DFT results

| Compound | Space group | Case | Functional | Remark | Defect formation energy [eV] |
|---|---|---|---|---|---|
| anti-PbCl2-type Rb2S | - | neutral rubidium monovacancy (V_Rb) (3-fold site), 24-site supercell, μ_S at the S-rich limit | GGA-PBEsol | - | 0.98 |
| rhombohedral Ge3C | R3m | neutral germanium monovacancy (V_Ge) (next to 1 C), 28-site supercell, μ_Ge at the Ge-rich limit | GGA-PBEsol | doubtful: it includes the strain energy of another functional's geometry | 0.58 |
| cubic chromium silicide (Cr3Si) | Pm-3n | neutral chromium monovacancy (V_Cr), 32-site supercell, μ_Si at the Si-rich limit | GGA-PBEsol | - | 2.08 |
| rhombohedral intermetallic Sc4IrCuAl2 | R-3m | neutral scandium monovacancy (V_Sc) (next to 4 Al, 3 Cu and 1 Ir), biaxially strained by +0.5% in the (0001) plane ({111} in cubic notation), cell of 32 atoms, elemental reference states | GGA-PBE | - | 1.65 |
| rhombohedral Ge3Si11 | R3m | neutral silicon monovacancy (V_Si) (site 7 of 11), 42-site supercell, μ_Ge at the Ge-rich limit | MACE-MPA-0 (machine-learned potential) | - | 2.03 |
| tetragonal Al2AsP | P-4m2 | neutral arsenic-on-phosphorus antisite (As_P), 32-atom cell, μ_i = μ_i(pure element) | MACE-MPA-0 (machine-learned potential) | - | 0.29 |
| tetragonal strontium sulfide (SrS2) | I4/mcm | neutral sulfur monovacancy (V_S), 24-site supercell, μ_S at the S-rich limit | WC | doubtful: it includes the strain energy of another functional's geometry | 1.24 |
| hexagonal Ba3SSe2 | P-6m2 | neutral interstitial selenium (Se_i), 36-atom cell, μ_i = μ_i(pure element) | r²SCAN | doubtful: it includes the strain energy of another functional's geometry | 0.53 |
| trigonal magnesium zinc oxide (MgZn3O4) | P3m1 | neutral interstitial zinc (Zn_i), 32-atom cell, μ_i = μ_i(pure element) | SevenNet-l3i5 (machine-learned potential) | - | 3.40 |
| rhombohedral Cd2SeTe | R3m | neutral tellurium monovacancy (V_Te), biaxially strained by -1.2% in the (0001) plane ({111} in cubic notation), cell of 28 atoms, elemental reference states | PET-OMat-S (machine-learned potential) | - | 1.82 |
| Hf2Ta3NbC6 | Pm | neutral Hf vacancy (site 2 of 2), 24-atom cell, from the pure elements | SevenNet-0 (machine-learned potential) | - | 5.12 |
| rhombohedral InBP2 | R3m | neutral interstitial phosphorus (P_i), 28-atom cell, μ_i = μ_i(pure element) | PET-OMAD-S (machine-learned potential) | - | -0.14 |